Computed values

Q: What does r²SCAN with HSE06's shift give for a-Y2O3–HfO2–Al2O3–SiO2 (21.7 mol% Y2O3, 40.6 mol% HfO2, 18.2 mol% Al2O3, 19.6 mol% SiO2) (remark: a learned potential made the glass)?
A: The calculated Tauc gap is 5.81 eV and the refractive index at 633 nm is 1.882.

Task: estimate the HSE06 hybrid DFT result for a-Ge31As27Se4.6S37.4 (at.%) (remark: a learned potential made the glass).
Answer: calculated gap without tail states 1.96 eV

Q: What does r²SCAN+rVV10 give for amorphous Si81Ba19 oxynitride with 77% N (remark: a learned potential made the glass)?
A: The density is 3.610 g/cm³, the Young's modulus is 131 GPa, the mean coordination of the cations is 4.71, the mean bond length is 2.105 Å and the formation energy is -1.56 eV/atom.

Task: estimate the r²SCAN with HSE06's shift result for a-Zr0.89Al0.11O1.61N0.22 (remark: a learned potential made the glass).
Answer: calculated Tauc gap 3.98 eV and refractive index at 633 nm 2.261

Q: What does r²SCAN+rVV10 give for amorphous In64Si24Ga12 oxide (remark: a learned potential made the glass)?
A: The density is 5.564 g/cm³, the Young's modulus is 91.7 GPa, the mean coordination of the cations is 5.08, the mean bond length is 2.025 Å and the formation energy is -2.12 eV/atom.

Q: What does r²SCAN with HSE06's shift give for amorphous As34Ge27Te39 (remark: a learned potential made the glass)?
A: The refractive index at 1550 nm is 4.056.

Task: estimate the r2SCAN meta-GGA result for a-TiO2–La2O3–TeO2 (63.2 mol% TiO2, 14.9 mol% La2O3, 21.8 mol% TeO2) (remark: a learned potential made the glass).
Answer: static dielectric constant 25.2

Q: What does r²SCAN with HSE06's shift give for a-Ge43Si17Se40 (at.%) (remark: a learned potential made the glass; this method failed a lab check: Tauc gap, between like materials)?
A: The calculated Tauc gap is 0.829 eV.

Q: What does r2SCAN meta-GGA give for a-ZrO2-SiO2 (molar ratio 68:32) (remark: a learned potential made the glass)?
A: The static dielectric constant is 16.9.

Q: What does a learned potential give for a-SiO2–La2O3–Al2O3 (66.7 mol% SiO2, 24.7 mol% La2O3, 8.7 mol% Al2O3)?
A: The density is 4.022 g/cm³, the number density is 68.70 atoms/nm³ and the mean coordination of the cations is 5.217.

Task: estimate the r²SCAN+rVV10 result for a-Si0.94Al0.06O0.54N0.96 (remark: a learned potential made the glass).
Answer: density 2.888 g/cm³, Young's modulus 198 GPa, mean coordination of the cations 4.02, mean bond length 1.716 Å and formation energy -1.66 eV/atom

Q: What does r2SCAN meta-GGA give for amorphous Zn51Si20Sn17Ga12 oxide (remark: a learned potential made the glass)?
A: The static dielectric constant is 10.9.

Q: What does r²SCAN with HSE06's shift give for a-Ge16Te11Se73 (at.%) (remark: a learned potential made the glass; this method failed a lab check: Tauc gap, between like materials)?
A: The calculated Tauc gap is 1.41 eV.

Q: What does r²SCAN with HSE06's shift give for a-ZnO-Ga2O3-In2O3 (molar ratio 80.2:15:4.8) (remark: a learned potential made the glass)?
A: The refractive index at 633 nm is 2.010.

Task: estimate the r²SCAN with HSE06's shift result for a-HfO2–Y2O3–La2O3 (86.4 mol% HfO2, 10.8 mol% Y2O3, 2.8 mol% La2O3) (remark: a learned potential made the glass).
Answer: calculated Tauc gap 5.58 eV and refractive index at 633 nm 2.066

Task: estimate the r²SCAN with HSE06's shift result for amorphous Hf49Mg25Zr14Nb12 oxide (remark: a learned potential made the glass).
Answer: calculated Tauc gap 4.62 eV and refractive index at 633 nm 2.050

Task: estimate the r²SCAN with HSE06's shift result for a-SnO2–Al2O3–In2O3 (63 mol% SnO2, 21.9 mol% Al2O3, 15.1 mol% In2O3) (remark: a learned potential made the glass).
Answer: refractive index at 633 nm 1.966

Q: What does r2SCAN meta-GGA give for a-Si0.81Zr0.1B0.09O1.52N0.29 (remark: a learned potential made the glass)?
A: The static dielectric constant is 5.34.

Q: What does r²SCAN with HSE06's shift give for amorphous Si79Ba11Mg10 oxynitride with 54% N (remark: a learned potential made the glass)?
A: The calculated Tauc gap is 5.00 eV and the refractive index at 633 nm is 1.812.

Task: estimate the r²SCAN with HSE06's shift result for a-SiO2–ZrO2–TiO2–B2O3 (75.3 mol% SiO2, 12.4 mol% ZrO2, 9.3 mol% TiO2, 3.1 mol% B2O3) (remark: a learned potential made the glass).
Answer: calculated Tauc gap 4.99 eV and refractive index at 633 nm 1.600

Task: estimate the a learned potential result for amorphous As27Sb10Ge6Te46.7Se10.3.
Answer: density 5.302 g/cm³, number density 30.55 atoms/nm³ and mean coordination 2.667

Q: What does r²SCAN with HSE06's shift give for a-Sb41Se59 (at.%) (remark: a learned potential made the glass; this method failed a lab check: Tauc gap, between like materials)?
A: The calculated Tauc gap is 1.35 eV.

Task: estimate the r²SCAN with HSE06's shift result for a-ZnO–In2O3–Ga2O3–ZrO2 (50.7 mol% ZnO, 24.6 mol% In2O3, 16.2 mol% Ga2O3, 8.5 mol% ZrO2) (remark: a learned potential made the glass).
Answer: refractive index at 633 nm 2.055

Task: estimate the r2SCAN meta-GGA result for Fe39Co25B16P20 metallic glass (at.%) (remark: a learned potential made the glass).
Answer: density 7.021 g/cm³, mean coordination 11.2, mean bond length 2.421 Å and formation energy -0.123 eV/atom

Q: What does r²SCAN with HSE06's shift give for amorphous C56H26B10N8 at 2.918 g/cm³ (remark: a learned potential made the glass; this method failed a lab check: refractive index)?
A: The refractive index at 633 nm is 2.422.

Task: estimate the r²SCAN with HSE06's shift result for a-SiO2-TeO2 (molar ratio 13:87) (remark: a learned potential made the glass).
Answer: calculated Tauc gap 3.61 eV and refractive index at 633 nm 2.108

Task: estimate the r²SCAN with HSE06's shift result for a-In2O3–SnO2–Ga2O3–ZnO (22.1 mol% In2O3, 41.4 mol% SnO2, 15.9 mol% Ga2O3, 20.7 mol% ZnO) (remark: a learned potential made the glass).
Answer: refractive index at 633 nm 2.061

Task: estimate the r²SCAN+rVV10 result for a-La2O3–TiO2–HfO2 (35.1 mol% La2O3, 41.9 mol% TiO2, 23 mol% HfO2) (remark: a learned potential made the glass).
Answer: density 6.126 g/cm³, Young's modulus 95.3 GPa, mean coordination of the cations 6.41, mean bond length 2.284 Å and formation energy -3.66 eV/atom

Task: estimate the r2SCAN meta-GGA result for a-Ge28Se53S19 (at.%) (remark: a learned potential made the glass).
Answer: static dielectric constant 7.14

Q: What does r2SCAN meta-GGA give for a-Ge26Te14Se60 (at.%) (remark: a learned potential made the glass)?
A: The static dielectric constant is 10.1.

Task: estimate the r²SCAN+rVV10 result for a-Sb23Te22Se55 (at.%) (remark: a learned potential made the glass).
Answer: density 5.280 g/cm³, Young's modulus 19.5 GPa, mean bond length 2.647 Å and formation energy -0.0593 eV/atom

Q: What does r²SCAN with HSE06's shift give for a-Ge5Sb46Te31Se18 (at.%) (remark: a learned potential made the glass; this method failed a lab check: Tauc gap, between like materials)?
A: The calculated Tauc gap is 0.563 eV.